Calculated properties

MACE-MPA-0 (machine-learned potential) gives RuIrCuAl in P4mm an elastic modulus C44 of 124.8 GPa, a VRH Poisson's ratio of 0.302, a longitudinal acoustic velocity (polycrystalline average) of 5.276 km s⁻¹, a transverse elastic wave velocity in the polycrystal of 2.808 km s⁻¹ and a Debye temperature from elastic constants of 393.8 K.